DFT results

amorphous InGaZnO4 with a low mass density of 5.53 g cm⁻³, O atom (bonded to 2 In and 2 Ga at 1.87 to 2.60 Å), pristine structure from quench run 2 by r2SCAN with semicore states (remark: such values missed their lab check; a learned potential made the glass) → ¹⁷O NMR quadrupolar coupling parameter C_Q 4.71 MHz